wurtzite ZnS in P63mc, (10-10) surface, 10.0 Å film by r2SCAN meta-GGA (remark: doubtful: it includes the strain energy of another functional's geometry) → E_surf 0.49 J m⁻²